DFT results

- HfRh4Ga3 (P4/mmm, no. 123): HSE06 hybrid DFT density of states within about 0.4 eV of the Fermi energy 0.265 states/eV per atom